DFT results

Ta (space group Im-3m, no. 229), freestanding [100]-oriented nanowire, 0.79 nm in diameter,, 9 atoms per unit cell; r2SCAN (remark: not checked against measurements; magnetic here, unlike the bulk, perhaps spuriously); excess energy over the bulk crystal (0 K) 1.566 eV/atom; excess energy per nominal surface area (0 K) 2.74 J/m²